When antipolar Pbca ZrO2 co-doped with 3.12% Y on the cation sublattice and 1.56% H on the anion sublattice (fully relaxed Zr31YO63H supercell, one special quasi-random structure) is calculated with LDA (remark: not checked against measurements), the calculated VBM–CBM gap (counting any defect levels) is 3.78 eV.